Computed values

1. amorphous InGaZnO4 (cooled at 3 K/ps), Ga atom (neighbours O at 1.81, 1.83, 1.86 and 1.97 Å; nearest metal Zn at 2.87 Å), defect-free, quenched sample 2: HSE06 ΔSCF on r2SCAN geometries (remark: not checked against measurements; a learned potential made the glass) core-electron binding energy shift ΔCEBE of Ga 2p from the Ga mean in the defect-free film -0.14 eV
2. GaN capped with SiO2 on its polar surfaces, Ga atom (bonded to 3 N at 2.02 to 2.06 Å and 1 Si at 2.62 Å; 1.6 Å from the defect's centre; 0.3 Å into the GaN from the interface at the Ga face (0001) of GaN) at an O vacancy (charge 0; 1.2 Å into the amorphous SiO2 from the interface at the Ga face (0001) of GaN) in a stack: PBEsol ΔSCF on HSE06 geometries (remark: atoms' shifts narrowly missed their lab check; one small model of the interface) Ga 2p CLS vs. the same atom with the defect absent -0.16 eV, contribution of initial-state effects to the gallium 2p XPS shift compared with the same atom without the defect 0.22 eV, final-state contribution to the Ga 2p core-level shift relative to the same atom without the defect -0.38 eV
3. GaN(0001)–HfO2 interface structure, Ga atom (bonded to 4 N at 1.94 to 1.95 Å; 6.1 Å into the GaN from the interface at the Ga face (0001) of GaN) in a stack: HSE06 ΔSCF (remark: atoms' shifts narrowly missed their lab check; one small model of the interface) Ga 2p core-level shift with respect to the mean binding energy in the GaN interior 0.00 eV
4. wurtzite GaN (space group P63mc), (v_N + As_N) complex, charge +1, atom: Ga with 2 N at 1.96 Å, 1 As at 2.28 Å and 1 Ga at 2.69 Å, 1.7 Å from the defect: HSE06 ΔSCF on r2SCAN geometries (remark: such values missed their lab check, which had only other elements) Ga 2p BE shift vs. pristine crystal 0.37 eV
5. a-InGaZnO (In:Ga:Zn = 1:3:2), Ga atom (neighbours O at 1.87, 1.89 and 1.90 Å; H at 1.56 Å; nearest metal Ga at 2.93 Å; 1.56 Å from the defect) at an O vacancy holding two H (charge +2; as one H on metal and a hydroxyl; the missing O was bonded to 1 In, 1 Ga and 2 Zn; nearest metals Ga at 1.7 Å, Zn at 2.1 Å, Zn at 2.3 Å, In at 2.8 Å and Ga at 3.5 Å): HSE06 ΔSCF on r2SCAN geometries (remark: not checked against measurements; a learned potential made the glass; without the cell's charged background, about 0.2 eV higher per unit of positive charge) core-electron binding energy shift ΔCEBE of Ga 2p from the Ga mean in the defect-free film 0.79 eV
6. gallium zinc oxide (amorphous, 1 Ga per 2 Zn), Ga atom (with a share of the trapped electrons; neighbours O at 1.88, 1.90 and 1.97 Å; nearest metal Zn at 2.39 Å; 3.44 Å from the defect) at an O vacancy holding one H (charge -1; as H on metal; the missing O was bonded to 2 Ga and 2 Zn; nearest metals Ga at 1.8 Å, Zn at 2.6 Å, Zn at 2.8 Å, Zn at 3.3 Å and Zn at 3.4 Å): r2SCAN ΔSCF (remark: not checked against measurements; a learned potential made the glass; metals trap two of the electrons, and in HSE06 such forms are almost never as stable as charge +1; includes a lasting rearrangement of the glass; without the cell's charged background, about 0.2 eV higher per unit of positive charge) core-electron binding energy shift ΔCEBE of Ga 2p from the Ga mean in the defect-free film -0.72 eV
7. Ga2O3 with an amorphous structure, nearest metal to an H on metal at an O vacancy holding one H (charge +1): r2SCAN ΔSCF (remark: not checked against measurements; a learned potential made the glass; without the cell's charged background, about 0.2 eV higher per unit of positive charge; some sites include a lasting rearrangement of the glass) mean Ga 2p core-level binding-energy shift over 12 Ga sites (relative to the Ga mean in the defect-free film) 0.18 eV, lower end of the range of Ga 2p binding-energy shifts ΔEb at 12 Ga sites (zero at the Ga mean of the film without defects) -0.32 eV, ΔBE(Ga 2p) relative to the Ga mean in the defect-free film (max of 12 Ga sites) 0.62 eV, Ga 2p XPS binding energy shift from the gallium average of the defect-free film, mean of the 5 sites coordinated to 3 O and 1 H 0.10 eV, Ga 2p XPS binding energy shift from the gallium average of the defect-free film, mean of the 7 sites coordinated to 4 O and 1 H 0.23 eV
8. all-amorphous HfO2-on-InGa3Zn2O8 stack, Ga atom (bonded to 4 O at 1.82 to 1.95 Å; 2.5 Å from the defect's centre; 5.1 Å into the amorphous InGa3Zn2O8 from the interface) at an O vacancy (charge +2; 4.1 Å into the amorphous InGa3Zn2O8 from the interface) in a stack: r2SCAN ΔSCF on HSE06 geometries (remark: atoms' shifts narrowly missed their lab check; one small model of the interface; includes a wider rearrangement of the stack; atoms move off their sites) Ga 2p core-electron binding energy shift (ΔCEBE), zeroed at the interior average of the amorphous InGa3Zn2O8 film without the defect 0.78 eV
9. zinc-blende GaAs, As_i, charge +1, atom: Ga with 3 As at 2.30 to 2.37 Å, 2.3 Å from the defect: HSE06 ΔSCF on r2SCAN geometries (remark: such values missed their lab check, which had only other elements; one k-point can split like atoms by about 0.3 eV) Ga 2p BE shift vs. pristine crystal 0.51 eV
10. gallium zinc oxide (amorphous, 2 Ga per 1 Zn), Ga atom (with a share of the trapped electrons; neighbours O at 1.81, 1.93 and 1.99 Å; nearest metal Ga at 2.59 Å; 1.4 Å from the defect) at an O vacancy (charge 0; the missing O was bonded to 2 Ga and 2 Zn; nearest metals Ga at 1.4 Å, Ga at 1.6 Å, Zn at 2.1 Å, Zn at 2.6 Å and Ga at 3.4 Å): LAK ΔSCF on r2SCAN geometries (remark: not checked against measurements; a learned potential made the glass) core-electron binding energy shift ΔCEBE of Ga 2p from the Ga mean in the defect-free film -0.36 eV
11. a-InGaZnO (In:Ga:Zn = 2:1:2), Ga atom (neighbours O at 1.83, 1.84, 1.85 and 1.97 Å; nearest metal In at 2.90 Å), pristine structure from quench run 3: r2SCAN ΔSCF (remark: not checked against measurements; a learned potential made the glass) core-electron binding energy shift ΔCEBE of Ga 2p from the Ga mean in the defect-free film -0.18 eV
12. indium gallium oxide (amorphous, 3 In per 1 Ga), Ga atom (neighbours O at 1.79, 1.86 and 1.87 Å; H at 1.61 Å; nearest metal In at 2.99 Å; 1.61 Å from the defect) at an O vacancy holding two H (charge +2; as one H on metal and a hydroxyl; the missing O was bonded to 1 In and 2 Ga; nearest metals In at 1.8 Å, Ga at 1.8 Å, Ga at 2.7 Å, Ga at 2.9 Å and Ga at 3.5 Å): r2SCAN ΔSCF (remark: not checked against measurements; a learned potential made the glass; without the cell's charged background, about 0.2 eV higher per unit of positive charge) core-electron binding energy shift ΔCEBE of Ga 2p from the Ga mean in the defect-free film 0.00 eV
13. a-SiO2/(001) β-Ga2O3 heterostructure, Ga atom (bonded to 6 O at 1.89 to 2.12 Å; 1.9 Å into the β-Ga2O3 from the interface) in a stack: PBEsol ΔSCF on HSE06 geometries (remark: atoms' shifts narrowly missed their lab check; one small model of the interface) Ga 2p core-level shift (CLS) referenced to the mean binding energy within the β-phase Ga2O3 0.34 eV, initial-state part of the Ga 2p shift (relative to the mean line inside the β-Ga2O3) 0.15 eV, final-state (screening) part of the Ga 2p shift (relative to the mean line inside the β-Ga2O3) 0.19 eV
14. a-InGaZnO (In:Ga:Zn = 4:2:3), metal with a share of the trapped electrons at interstitial H (charge -1; with two electrons trapped on metals): HSE06 ΔSCF on r2SCAN geometries (remark: not checked against measurements; a learned potential made the glass; without the cell's charged background, about 0.2 eV higher per unit of positive charge; some sites include a lasting rearrangement of the glass; most sites are probably less stable than at charge +1) mean Ga 2p core-level binding-energy shift over 4 Ga sites (relative to the Ga mean in the defect-free film) -0.38 eV, lower end of the range of Ga 2p binding-energy shifts ΔEb at 4 Ga sites (zero at the Ga mean of the film without defects) -0.58 eV, ΔBE(Ga 2p) relative to the Ga mean in the defect-free film (max of 4 Ga sites) -0.17 eV
15. Si3N4 on GaN(1-100), Ga atom (bonded to 4 N at 1.93 to 1.99 Å; 1.7 Å into the GaN from the interface) in a stack: PBEsol ΔSCF on HSE06 geometries (remark: atoms' shifts narrowly missed their lab check; one small model of the interface) Ga 2p core-level shift with respect to the mean binding energy in the GaN interior 0.18 eV, gallium 2p binding energy shift excluding final-state effects, measured from the average line inside the GaN 0.17 eV, Ga 2p binding-energy shift due to final-state effects (reference: average line inside the GaN) 0.01 eV
16. amorphous In-Ga oxide (In:Ga = 1:2), Ga atom (with a share of the trapped electrons; neighbours O at 1.88, 1.97, 1.98 and 1.99 Å; nearest metal Ga at 2.72 Å; 1.74 Å from the defect) at an O vacancy (charge 0; the missing O was bonded to 1 In and 2 Ga; nearest metals Ga at 1.6 Å, Ga at 1.7 Å, In at 2.2 Å, In at 3.3 Å and Ga at 3.5 Å): LAK ΔSCF on r2SCAN geometries (remark: not checked against measurements; a learned potential made the glass) core-electron binding energy shift ΔCEBE of Ga 2p from the Ga mean in the defect-free film -0.20 eV